Q: What does PBE0 give for the Hf_In–Mo_In complex in bixbyite In2O3 [Ia-3] (remark: Hf_In–Mo_In(+4) may not be converged)?
A: The binding energy (positive if bound) for Hf_In (q = +1) + Mo_In (q = +3) -> (Hf_In–Mo_In) (q = +4) is -0.93 eV.

Q: What does r2SCAN+U give for the (101) surface of tetragonal CoF2 [P42/mnm] (terminated by F over Co)?
A: The Δz of surface F (positive away from the slab center) is -0.06 Å.

Task: estimate the HSE06 hybrid DFT result for the (110) surface of cubic K3AuO [Pm-3m] (terminated by a half-occupied layer of K over KAuO, from the bulk band edges) (remark: The ionisation energy lies outside the usual range, so it may be wrong).
Answer: E_vac − E_VBM 2.24 eV

Q: What does r2SCAN meta-GGA give for CaCu2O3 [Pmmn]?
A: The ΔH_f is -1.57 eV atom⁻¹.

Task: estimate the r2SCAN meta-GGA result for the (10-10) surface of trigonal Eu3Cu2Zn2P4 [P-3m1] (terminated by a half-occupied layer of Eu over CuZnP2).
Answer: surface energy σ 1.17 J/m²

Q: What does r2SCAN meta-GGA give for the (10-10) surface of hexagonal Na3Ca3AlP4 [P63mc] (terminated by Ca over 2 Na, from the bulk band edges)?
A: The E_vac − E_CBM is 1.04 eV.

Task: estimate the HSE06 hybrid DFT result for the W_Hf defect in monoclinic HfZrO4 [Pc] (ordered alloy) (remark: some electrons of W_Hf(-6) may be the host's own; W_Hf(-6) may not be converged; the host may rearrange around W_Hf(-6); shallow levels aren't counted).
Answer: lowest stable charge state q_min -6 e

Task: estimate the r2SCAN+rVV10 result for the (10-1) surface of C12H12Dy2N2O16 [P-1] (ending in H (out of HO) over H (out of DyH), half a plane of O, H, O, half a plane of O, Dy (out of DyH), 2 C, O (out of HO) and H) (remark: 4f levels left out).
Answer: occupied surface-state energy relative to the VBM 0.91 eV and tensile surface stress τ averaged over in-plane directions 0.3 N/m

Task: estimate the r2SCAN+rVV10 with HSE06 band edges result for the Se_As defect in monoclinic Ge2SiAs3 [C2/m] (site multiplicity 4, Wyckoff letter i, coordinates 0.34, 0, 0.33).
Answer: charge-state transition level (+1/0) referenced to the VBM 1.06 eV and donor ionization energy (+1/0) 0.04 eV

Task: estimate the r2SCAN+U result for the (10-14) surface of calcite-type VBO3 (terminated by O over VBO).
Answer: Δz of surface O (positive away from the slab center) -0.05 Å

Task: estimate the r2SCAN meta-GGA result for the (100) surface of tetragonal Pd3Pt2Ag [P4/mmm] (terminated by a half-occupied layer of Pt2Ag over 3 Pd).
Answer: tensile surface stress τ averaged over in-plane directions 1.4 N/m

Task: estimate the r2SCAN+rVV10 with HSE06 band edges result for the Va_Nb defect in orthorhombic Nb2PS10 [P21212] (growth environment most conducive to this defect, lattice site 4c (0.21, 0.75, 0.43)) (remark: further charges may be stable).
Answer: energy of defect formation with the Fermi level at the gap centre 1.32 eV

Q: What does HSE06 hybrid DFT give for N on O's site in WO(P2O7) [C2/m] (site 4i at 0.37 0 0.19)?
A: The charge-state transition level (+1/0) referenced to the VBM is 0.54 eV, the donor ionization energy (+1/0) is 3.05 eV, the acceptor ionization energy (0/-1) is 1.57 eV and the charge-state transition level (0/-1) under the CBM is 2.02 eV.

Q: What does r2SCAN meta-GGA give for the (0001) surface of MoAl5 [P321] (ending in MoAl2 over 3 Al and Al)?
A: The work function Φ is 4.23 eV.

Q: What does HSE06 hybrid DFT give for the N_O defect in monoclinic InTaO4 (Wyckoff site 4g, x = 0.29, y = 0.4, z = 0.06)?
A: The charge-state transition level (+3/+2) referenced to the VBM is 1.05 eV, the charge-state transition level (+3/+2) under the CBM is 4.25 eV, the acceptor ionization energy (0/-1) is 2.21 eV and the charge-state transition level (0/-1) under the CBM is 3.09 eV.

Task: estimate the r2SCAN+rVV10 with HSE06 band edges result for Be vacancy in HgBeTe2 [I-42d] (remark: further charges may be stable).
Answer: no. of unpaired electrons for defect charge +2 0.00, no. of unpaired electrons for defect charge 0 0.00, no. of unpaired electrons for defect charge -1 1 and no. of unpaired electrons for defect charge -2 0.00

Task: estimate the r2SCAN meta-GGA result for the Ge_Ga–Ti_Ga complex in beta-Ga2O3.
Answer: charge-state transition level (+2/+1) referenced to the VBM 2.66 eV

Q: What does r2SCAN meta-GGA give for the dilute O_B defect in tetragonal Co2B [I4/mcm]?
A: The solution energy at the solubility limit is 5.13 eV, the ΔV is 3.5 Å³ per solute atom and the solute magnetic moment is 0.2 μ_B.

Q: What does r2SCAN meta-GGA give for the (100) surface of tetragonal Sc2NiAl8 [P4/mmm] (terminated by 5 Al over Sc2NiAl3)?
A: The work function Φ is 4.52 eV.

Q: What does r2SCAN meta-GGA give for the (100) surface of tetragonal Sr4Ca3Mg [P4/mmm] (terminated by Ca3Mg over 4 Sr)?
A: The work function Φ is 2.94 eV.

Task: estimate the r2SCAN meta-GGA result for the (101) surface of tetragonal SrMgIn3 [I-4m2] (terminated by a half-occupied layer of Sr over Mg and, on the other side, terminated by a half-occupied layer of Sr over In).
Answer: average surface energy 0.74 J/m² and mean tensile surface stress τ (in-plane average) 0.5 N/m

Q: What does r2SCAN meta-GGA give for the (100) surface of cubic Y12Ni6Sn [Im-3] (terminated by 4 Y over Ni)?
A: The Δz of surface Y (positive away from the slab center) is -0.17 Å.

Q: What does HSE06 on a learned potential's paths give for interstitial Al diffusion in tetragonal GaAlP2 [P-4m2] (ion charge: 3, path: the easiest)?
A: The migration energy ΔE_m is 1.28 eV.

Task: estimate the r2SCAN meta-GGA result for the (111) surface of antiferroelectric NaCN [Pmmn] (terminated by N over Na, from the bulk band edges).
Answer: E_vac − E_CBM 1.44 eV